DFT results

When In2NP [P3m1] (+0.75% shear strain between [11-20] and [0001]) is calculated with PET-OMAD-S (machine-learned potential), the energy relative to the unstrained cell is 0.108 meV/atom and the shear stress is 0.207 GPa.

When W2MoO9 [Cmmm, No. 65] ((001) biaxial strain, ε = +1.5%) is calculated with PET-OMat-S (machine-learned potential), the energy relative to the unstrained cell is 9.028 meV/atom and the mean in-plane stress, positive in tension is 6.047 GPa.